| compound | system | theory | remark | result |
|---|---|---|---|---|
| aqueous cleavage of the Si-O bond of Si(OH)-O at a corner of the cage Si4O6, whose other corners bear H (a cluster model of SiO2) by water | extra explicit H2O: 3, medium: pure water, path: associative, not the lowest found | ωB97M-V/C-PCM//B3LYP-D4 | this method missed its lab check | largest free energy barrier at 25 °C measured from the reactants or any preceding minimum 83.6 kJ/mol |
| the aqueous cleavage of the Si-O bond of Si(OH)3-OGa(OH)2(H2O) (a cluster model of a silicate of Ga) by HF with H3O⁺ | 3 further explicit waters, etchant at 1 mol/L, its parts already together, an alternative to the lowest path found, associative path | ωB97M-V/C-PCM//B3LYP-D4 | this method missed its lab check; the metal has fewer neighbors than in many solids, so may react far more easily than its film; the metal may hold too few waters; forms with a further bridge, which can be much lower, were left out | largest free energy barrier at 25 °C measured from the reactants or any preceding minimum 51.9 kJ/mol |
| the aqueous cleavage of the Mo-O bond of MoO2(OH)-OMoO2OH (a cluster model of MoO3) by two HF | 3 further explicit waters, etchant at 1 mol/L, its parts already together, a path on which the metal first binds the new group | r2SCAN-D4/SMD//B3LYP-D4 | this method missed its lab check; the metal has fewer neighbors than in many solids, so may react far more easily than its film; the metal may hold too few waters; ωB97M-V's barriers on metals are below measured ones; forms with a further bridge, which can be much lower, were left out | largest free energy barrier at 25 °C measured from the reactants or any preceding minimum 25.1 kJ/mol; log10(k_Eyring/s⁻¹) per bond at 25 °C with 1 mol/L pre-associated etchant 8.4 |
| cleavage by aqueous OH⁻ of the Si–N bond in the hydrogen-rich nitride or polysilazane cluster model SiH2(NH2)-NHSiH3 | 3 additional explicit H₂O, etchant at 1 mol L⁻¹, associative reaction path | LC-ωPBE-D3(BJ)/SMD//B3LYP-D4 | this method missed its lab check; ωB97M-V's Si-N barriers are far below those from measured etch rates | largest free energy barrier at 25 °C measured from the reactants or any preceding minimum 54.4 kJ/mol; common logarithm of the transition-state theory (TST) rate per bond per second in 1 molar etchant at 25 °C 3.3 |
| the aqueous oxidation of the Si-Si bond of SiH(OH)-Si on an edge of a ten-atom cage cut from silicon and capped with H, as on a (100) face (a cluster model of silicon) by peracetic acid | 3 further explicit waters, etchant at 1 mol/L, an alternative to the lowest path found, multistep oxidation | ωB97M-V/C-PCM//B3LYP-D4 | this method missed its lab check | largest free energy barrier at 25 °C measured from the reactants or any preceding minimum 109.3 kJ/mol |
| OH⁻-induced rupture of the Si–Cl bond of Si(OH)3-Cl in aqueous media | adduct-free direct pathway, 1 M etchant, 3 added explicit waters | ωB97M-V/SMD//B3LYP-D4 | this method missed its lab check | largest free energy barrier at 25 °C measured from the reactants or any preceding minimum 36.3 kJ/mol; common logarithm of the transition-state theory (TST) rate per bond per second in 1 molar etchant at 25 °C 6.4 |
| the aqueous cleavage of the Ti-O bond of Ti(OH)3-OSi(OH)3 (a cluster model of a silicate of Ti) by H3PO4 | 3 further explicit waters, etchant at 1 mol/L, a path on which the metal first binds the new group | r2SCAN-D4/SMD//B3LYP-D4 | this method missed its lab check; the metal has fewer neighbors than in many solids, so may react far more easily than its film; the metal may hold too few waters; ωB97M-V's barriers on metals are below measured ones; forms with a further bridge, which can be much lower, were left out | Gibbs free energy barrier at 25 °C (largest rise from the reactants or any preceding minimum, including off-path minima) 48.2 kJ/mol; common logarithm of the transition-state theory (TST) rate per bond per second in 1 molar etchant at 25 °C 4.4 |
| oxidative attack of Br2 on the In–As bond of the InCl2(H2O)–AsH2 cluster model of InAs in water | 3 additional explicit water molecules, 1 M etchant, stepwise oxidation, alternative to the lowest pathway found | r2SCAN-D4/SMD//B3LYP-D4 | this method missed its lab check; rough, as a constrained structure stands in for a saddle; the vibrations don't confirm a saddle; the metal has fewer neighbors than in many solids, so may react far more easily than its film; the metal may hold too few waters; ωB97M-V's barriers on metals are below measured ones | largest free energy barrier at 25 °C measured from the reactants or any preceding minimum 19.8 kJ/mol |
| aqueous-phase Si–O bond scission by HF + H3O⁺ in the SiO2 model cluster Si(OSiH3)3-OSiH3 | with 3 extra water molecules treated explicitly, 1 mol L⁻¹ preassembled etchant, via an associative pathway | ωB97M-V/C-PCM//B3LYP-D4 | this method missed its lab check | largest free energy barrier at 25 °C measured from the reactants or any preceding minimum 94.3 kJ/mol; log10(k_Eyring/s⁻¹) per bond at 25 °C with 1 mol/L pre-associated etchant -3.7 |
| cleavage of the Si–Ge bond by aqueous HF2⁻ in the SiH3-GeH3 cluster model of SiGe | 3 additional explicit H₂O, etchant at 1 mol L⁻¹, associative reaction path | ωB97M-V/SMD//B3LYP-D4 | this method missed its lab check; ωB97M-V's barriers for Ge and SiGe are far above those from measured etch rates | largest free energy barrier at 25 °C measured from the reactants or any preceding minimum 79.5 kJ/mol; common logarithm of the transition-state theory (TST) rate per bond per second in 1 molar etchant at 25 °C -1.1; log_10 of the per-bond second-order Eyring rate constant (M⁻¹ s⁻¹) at 25 °C in the dilute limit -1.1 |
| aqueous-phase W–O bond scission by HF + H3O⁺ in the WO3 model cluster WO2(OH)-OWO2OH | explicit solvation by 3 further H2O, 1 mol/L etchant with its constituents already together, a pathway other than the lowest identified, initiated by coordination of the new group to the metal | LC-ωPBE-D3(BJ)/SMD//B3LYP-D4 | this method missed its lab check; the metal has fewer neighbors than in many solids, so may react far more easily than its film; the metal may hold too few waters; ωB97M-V's barriers on metals are below measured ones; forms with a further bridge, which can be much lower, were left out | largest free energy barrier at 25 °C measured from the reactants or any preceding minimum 50.3 kJ/mol |
| Si–N bond-breaking reaction between OH⁻ and a cluster mimicking silicon nitride (Si(OH)3-NHSiH3) under aqueous conditions | 3 additional explicit H₂O, etchant at 1 mol L⁻¹, associative reaction path | LC-ωPBE-D3(BJ)/SMD//B3LYP-D4 | this method missed its lab check; ωB97M-V's Si-N barriers are far below those from measured etch rates | largest free energy barrier at 25 °C measured from the reactants or any preceding minimum 55.4 kJ/mol; common logarithm of the transition-state theory (TST) rate per bond per second in 1 molar etchant at 25 °C 3.1 |
| aqueous cleavage of the Sb-O bond of Sb(OH)2-OSb(OH)2 (a cluster model of the native oxide of a III-V compound of Sb) by water | neat H₂O, associative path, 3 added explicit H₂O | ωB97M-V/C-PCM//B3LYP-D4 | this method missed its lab check | largest free energy barrier at 25 °C measured from the reactants or any preceding minimum 73.0 kJ/mol; log10 of the Eyring rate constant per bond (s⁻¹) in pure water at 25 °C 0.0 |
| breaking of the Si–N bond by an aqueous F⁻ ion in a Si(NHSiH3)(OSiH3)(OH)-NHSiH3 cluster representing silicon oxynitride | 1 M etchant, 3 more waters treated explicitly, associative channel, distinct from the lowest-lying path found | ωB97M-V/SMD//B3LYP-D4 | this method missed its lab check; ωB97M-V's Si-N barriers are far below those from measured etch rates | largest free energy barrier at 25 °C measured from the reactants or any preceding minimum 70.0 kJ/mol |
| cleavage of the Si–O bond by aqueous OH⁻ in the SiF3-OSi(OSiH3)3 cluster model of SiO2 | 1 M etchant, 3 more waters treated explicitly, associative channel, distinct from the lowest-lying path found | r2SCAN-D4/SMD//B3LYP-D4 | this method missed its lab check; rough, as a constrained structure stands in for a saddle; the vibrations don't confirm a saddle | largest free energy barrier at 25 °C measured from the reactants or any preceding minimum 59.0 kJ/mol |
| Si–N bond cleavage by F⁻ in the silicon nitride cluster model Si(OH)3-NHSiH3 in aqueous solution | no further explicit waters, etchant at 1 mol/L, associative path | LC-ωPBE-D3(BJ)/SMD//B3LYP-D4 | this method missed its lab check; with so few waters the separated reactants lie too high, so the etchant seems too reactive; ωB97M-V's Si-N barriers are far below those from measured etch rates | largest free energy barrier at 25 °C measured from the reactants or any preceding minimum 86.0 kJ/mol; common logarithm of the transition-state theory (TST) rate per bond per second in 1 molar etchant at 25 °C -2.3 |